Simulation summary

| Formula | System | Theory | Remark | E_form from 0.875 rutile-type TiO2 + 0.125 rutile-type GeO2 [meV per formula unit] |
|---|---|---|---|---|
| (001)-oriented TiO2/GeO2 superlattice in the rutile structure | alternating layers 7 and 1 cation planes thick, mechanically free | HSE06 on r²SCAN+rVV10 geometries | not checked against measurements | 31.5 |